Computed values

With SOGGA, we obtain for AlAu₂Zr (P6₃/mmc, No. 194) (ε_biax = -1.6% in the (0001) plane) a cell volume per atom of 18 Å3/atom.
Calculations on RuFe3Ga4 (P4/mmm) with HSE06 (remark: doubtful: it relaxed to a cell whose proportions differ from the given one's by over 8%) yield a cell volume per atom of 14 Å3/atom.
Calculations on Au₃AsO₆ (Cmmm, No. 65) with MS-B86bl yield a density of states within about 0.2 eV of the Fermi energy of 0.442 states/eV per atom.
Calculations on Co5Ni (Cmmm) (+1.6% uniaxial strain along [100]) with r2SCAN yield a magnetic moment per atom of 1.7 μ_B/atom.
With HSE06, we obtain for CdPb₄S₅ (I4/mmm, No. 139) an optical absorption threshold at 10 per micron of 2.248 eV, a power reflection coefficient at 589 nm of 36.60 %, a RI at 589 nm of 4.026, an imaginary refractive index (589 nm) of 0.375, a RI at 193 nm of 1.104 and an imaginary refractive index (193 nm) of 1.847.
With r2SCAN, we obtain for a nanosheet of PbI₂ (strained +1% along both in-plane axes) an average electron effective mass of 0.29 m_e.
With PBEsol, we obtain for Co₇Fe (Fm-3m, No. 225) a density of states within about 0.2 eV of the Fermi energy of 1.056 states/eV per atom, a spin polarization near the Fermi level of -67.38 % and a largest on-site spin moment of 2.482 μ_B.
Calculations on C₁₀H₁₂N₂ (P2₁/c, No. 14) (at 2 gigapascals) with rMGGAC yield a theoretical band gap of 4.3 eV.
Calculations on Al₃RhPt₂ (P4/mmm, No. 123) with r2SCAN yield a cell volume per atom of 14 Å3/atom.
With HSE06, we obtain for Zn₅Hg₂Se₇ (I-4m2, No. 119) an average electron effective mass of 0.10 m_e.
Calculations on Hg₃Cd₂S₂Te₃ (Cm, No. 8) with mBJ yield a theoretical band gap of 0.4 eV.
With PBEsol, we obtain for Mo₂MgCaN₆ (P1, No. 1) (remark: doubtful: it relaxed to a cell whose proportions differ from the given one's by over 8%) a frequency of the lowest Γ-point optical mode (negative values denote imaginary frequencies) of 95.23 cm^-1.
With vdW-DF-C09, we obtain for ZnCuSrGe₂ (I-4m2, No. 119) a ΔHf of -0.4 eV atom⁻¹.
Calculations on AlNi₄Hf₂Mg (P312, No. 149) with PBEsol yield a density of states within about 0.4 eV of the Fermi energy of 0.634 states/eV per atom and a relative energy vs. P-3m1 ordering of -1.865 meV per atom.
With MS-B86bl, we obtain for Mn6FeInO2 (Fm-3m) a ΔHf of -0.3 eV atom⁻¹.
Calculations on Pt₂HfNbSe₈ (C2/m, No. 12) with rVV10 (remark: without LO-TO splitting) yield a highest phonon wavenumber at q = 0 (without LO–TO splitting) of 243 cm^-1.
Calculations on LiSeAsS (Cm, No. 8) (ε_biax = +0.5% in the (100) plane) with SCAN (remark: doubtful) yield a directionally averaged hole effective mass (harmonic mean) of 0.325 m_e.
Calculations on AgCsO₂ (Pmmm, No. 47) with evGW@r²SCAN yield a theoretical minimum direct band gap of 3.629 eV.
With MACE-MPA-0 (machine-learned potential), we obtain for CuAgTeO₄ (I-4, No. 82) (remark: doubtful: it relaxed to a cell whose proportions differ from the given one's by over 8%) a ΔHf of -0.7 eV atom⁻¹.
Calculations on ScBiSn₂Se₂S₃ (Cm, No. 8) (ε_biax = +2.4% in the (001) plane) with PBEsol yield a directionally averaged hole effective mass (harmonic mean) of 0.260 m_e, an energy relative to the unstrained structure of 9.371 meV per atom and a mean in-plane normal stress in the tension-positive convention of 2.408 GPa.
Calculations on post-perovskite Mn₂O₃ with HSE06 yield a theoretical band gap of 1.1 eV. In the lab, Mn2O3 (ζ, perovskite, P-1) shows a band gap of 0.45 eV (direct).
With SOGGA, we obtain for FeCuSr₂O₃Se (P4/nmm, No. 129) a ΔHf of -1.8 eV atom⁻¹.
Calculations on PtFe₂W (I-4m2, No. 119) with HSE06 yield a magnetic moment per atom of 1.0 μ_B/atom.
Calculations on InGa₂As₂Sb (P3m1, No. 156) with GAM (remark: doubtful: differences from other cells or methods may come from unequal k-meshes, smearings or other settings) yield an elastic constant C44 of 24.16 GPa.